Computed values

Compound & Symmetry & Case & Method & Remark & Result & experimental value \\
\hline
tetragonal Al5RhNi4 & P4/mmm & - & PBEsol & - & energy of formation -0.76 eV/atom & - \\
tetragonal Ni2RuAgC & P4/mmm & - & LAK & doubtful: it includes the strain energy of another functional's geometry & energy of formation 0.31 eV/atom & - \\
rhombohedral Lu2CCl2 & R-3m & - & TASK & doubtful & hole mass (harmonic mean over directions) 1.082 m_e & - \\
hexagonal silicon(IV) oxide & P6_322 & uniaxial strain ∥ [11-20]: -0.8% & DSH & - & onset of strong absorption (10 per μm) 12.64 eV; reflectance at 589 nm 2.264 %; refractive index at 589 nm 1.354; extinction coefficient at 589 nm 0.000; refractive index at 193 nm 1.392; extinction coefficient at 193 nm 0.000 & unstrained SiO2 (amorphous): refractive index 1.45 (infrared) \\
rhombohedral CoFe3Si4 & R3 & (0001)-plane biaxial strain: +2.4% & r2SCAN & - & net moment 0.42 μB/atom & - \\
SrCu2SiS4 & P-42c & - & r2SCAN & - & volume 21.2 Å³/atom & - \\
tetragonal Ni4Y2MgSi3 & P-4m2 & +1.5% biaxial strain in (110), no Poisson relaxation & r2SCAN & - & mean distance to the nearest neighbour 2.481 Å; shortest distance from Mg to its first shell of neighbours 2.455 Å; longest distance from Mg to its first shell of neighbours 2.455 Å & - \\
Ca2NiGa3Al4 & P-4m2 & - & WC & - & calculated band gap 0.00 eV & - \\